First-principles data

Task: estimate the PBEsol on HSE06 geometries result for F at the O position adjacent to an Al-site vacancy (F_{O}–V_{Al}) in α-aluminum oxide (charge -1, spin 1/2, about C1 symmetry, nucleus: Al with 6 O at 1.83 to 1.99 Å, 1.93 Å from the atom with the most spin) (remark: the isotropic part lacks core polarization).
Answer: a_iso(²⁷Al) -17.0 MHz and axial part b of the aluminum-27 hyperfine interaction (A∥ = A_iso + 2b) 0.88 MHz

Q: What does r2SCAN on HSE06 geometries give for interstitial Al in wurtzite AlN (P63mc) (charge 0, spin 1/2, about Cs symmetry, nucleus: Al with 4 N at 1.89 to 2.12 Å and 1 Al at 2.48 Å, 3.0 Å from the atom with the most spin, mean of 2 alike) (remark: the isotropic part lacks core polarization)?
A: The a_iso(²⁷Al) is 37.1 MHz and the axial part b of the aluminum-27 hyperfine interaction (A∥ = A_iso + 2b) is 8.81 MHz.